First-principles data

When Rh substituting for Si in Bi2Si3O9 (P63/m) (1 in 6) is calculated with HSE06 hybrid DFT, the theoretical widest gap near the Fermi level is 2.397 eV, the theoretical gap between filled and empty levels is 2.397 eV, the net spin moment of the cell is 1 μB and the largest spin moment on one atom is 0.513 μB.
We ran r2SCAN meta-GGA on rhombohedral Cd<sub>3</sub>Zn<sub>2</sub>S<sub>2</sub>Se<sub>3</sub> (R3m) and found that its theoretical widest gap near the Fermi level is 1.105 eV and its theoretical gap between filled and empty levels is 1.105 eV.
We ran r2SCAN+D3(BJ)-ATM on orthorhombic BaMg<sub>2</sub>S<sub>3</sub> (Immm) and found that its theoretical widest gap near the Fermi level is 2.366 eV and its theoretical gap between filled and empty levels is 2.366 eV.
When monoclinic hafnium germanate (C2/c) is calculated with mTASK, the theoretical widest gap near the Fermi level is 5.967 eV and the theoretical gap between filled and empty levels is 5.967 eV.
We ran HSE06 hybrid DFT on Ge3SSeTe (P1, triclinic) and found that its theoretical widest gap near the Fermi level is 0.563 eV and its theoretical gap between filled and empty levels is 0.563 eV.
When Al substituting for Zn in Cs4CdZnPb2 (C2/m) (1 in 4) is calculated with HSE06 hybrid DFT, the theoretical widest gap near the Fermi level is 0.523 eV and the theoretical gap between filled and empty levels is 0.000 eV.
We ran HSE06 hybrid DFT on cubic InB<sub>26</sub>P<sub>27</sub> (F-43m) and found that its theoretical widest gap near the Fermi level is 1.639 eV and its theoretical gap between filled and empty levels is 1.639 eV.
We ran HISS on Te<sub>S</sub> (5-fold site) in orthorhombic RbAlS<sub>2</sub> (Ama2) (on 1 of 16 sublattice sites) and found that its theoretical widest gap near the Fermi level is 4.201 eV and its theoretical gap between filled and empty levels is 4.201 eV.
When Y substituting for Pb in galena (PbS) (Fm-3m) (1 in 16) is calculated with HSE06 hybrid DFT, the theoretical widest gap near the Fermi level is 0.852 eV and the theoretical gap between filled and empty levels is 0.000 eV. Experiment gives undoped PbS (galena, Fm-3m) a band gap of 0.4 eV.
When triclinic In<sub>7</sub>GaPAs<sub>7</sub> (P1) is calculated with HSE06 hybrid DFT, the theoretical widest gap near the Fermi level is 0.542 eV and the theoretical gap between filled and empty levels is 0.542 eV.
We ran HSE06 hybrid DFT on monoclinic indium pyrosilicate (C2/m) and found that its theoretical widest gap near the Fermi level is 4.716 eV and its theoretical gap between filled and empty levels is 4.716 eV.
We ran DFT (PBEsol) on Si<sub>Ga</sub> (site 1 of 2) in orthorhombic ordered Ga<sub>0.375</sub>Al<sub>0.625</sub>As (Pmm2) (on 1 of 6 sublattice sites) and found that its theoretical widest gap near the Fermi level is 0.910 eV and its theoretical gap between filled and empty levels is 0.000 eV.